Simulation summary

| Compound | Symmetry | System | observed | Theory | Remark | Surface energy γ [J m-2] |
|---|---|---|---|---|---|---|
| (0 1 0)-oriented CdSnGe2O6 surface | C2/c | thickness t = 10.0 Å | - | SG4 | doubtful: it includes the strain energy of another functional's geometry | 0.33 |
| (1 1 0)-oriented Ti2Nb2CN3 surface | P4mm | thickness t = 8.7 Å | - | PBEsol | - | 1.47 |
| (0 1 0)-oriented RuIr2Co surface | Cm | thickness t = 4.0 Å | - | PET-OMat-S (machine-learned potential) | - | 2.77 |
| (11-20)-oriented Ba2N surface | R-3m | thickness t = 5.9 Å | - | LDA | doubtful: it includes the strain energy of another functional's geometry | 0.44 |
| (1 0 0)-oriented Co2AgCu surface | I4/mmm | thickness t = 5.3 Å | - | vdW-DF | doubtful: it includes the strain energy of another functional's geometry | 1.50 |
| (0 1 0)-oriented InGa4P4As surface | Cm | thickness t = 5.9 Å | - | r2SCAN+SOC | doubtful: it includes the strain energy of another functional's geometry | 0.85 |
| (0 1 0)-oriented Si4C3Ge surface | Pmc2_1 | thickness t = 11.3 Å | - | HSE12 | doubtful: it includes the strain energy of another functional's geometry | 1.65 |
| (10-10)-oriented IrCo4Pt surface | P-3m1 | thickness t = 9.0 Å | - | PBEsol | - | 2.61 |
| (1 0 1)-oriented InBi surface | P4/nmm | thickness t = 6.9 Å | - | SevenNet-l3i5 (machine-learned potential) | - | 0.22 |
| (0 0 1)-oriented Nb2B3 surface | Cmcm | thickness t = 6.2 Å | - | PET-OMat-S (machine-learned potential) | - | 3.09 |
| (11-20)-oriented PtAgBi6 surface | R-3 | thickness t = 7.0 Å | - | r2SCAN | - | 0.34 |
| (1 0 0)-oriented dittmarite-type KH2MnPO5 surface | - | thickness t = 8.5 Å | - | PBEsol | not the ground state | 0.48 |
| (1 1 0)-oriented TiNb surface | Pm-3m | thickness t = 9.1 Å | - | PBEsol | - | 2.04 |
| (1 1 0)-oriented CdHg2Te3 surface | F222 | thickness t = 7.5 Å | - | LDA | doubtful: it includes the strain energy of another functional's geometry | 0.31 |
| Cr | Im-3m | (311) surface, 6.4 Å film | Cr (bcc, Im-3m): mean surface energy 2.2 J/m² | MS1 | doubtful: it includes the strain energy of another functional's geometry | 3.93 |
| (11-20)-oriented Y2ScN3 surface | P-3m1 | thickness t = 8.4 Å | - | PET-MAD-S 1.6 (machine-learned potential) | - | 2.47 |
| Ba2SrCa | P4mm | (110) surface, 13.5 Å film | - | r2SCAN+D3(BJ)-ATM+SOC | doubtful: it includes the strain energy of another functional's geometry | 0.42 |
| (1 1 0)-oriented TiFeCuAl surface | F-43m | thickness t = 8.3 Å | - | PBEsol | doubtful | 2.10 |
| (1 0 0)-oriented CoNi3Al3 surface | Imm2 | thickness t = 4.0 Å | - | PBEsol | - | 2.16 |
| (11-20)-oriented Ta3MoGa2C2 surface | P3m1 | thickness t = 4.6 Å | - | r2SCAN | - | 2.56 |
| (10-11)-oriented Cu4Al surface | P-3m1 | thickness t = 9.0 Å | - | EAM (force field) | - | 1.31 |
| (1 0 0)-oriented LaSc2Ga2 surface | I4/mmm | thickness t = 4.4 Å | - | PET-OMAD-S (machine-learned potential) | - | 0.97 |
| (1 1 0)-oriented Hf2Zr3C2N3 surface | I4/mmm | thickness t = 6.9 Å | - | HSE06 | doubtful: it includes the strain energy of another functional's geometry | 1.64 |
| TiWNi2Si2 | P21/m | (010) surface, 5.4 Å film | - | LDA | doubtful: it includes the strain energy of another functional's geometry | 3.04 |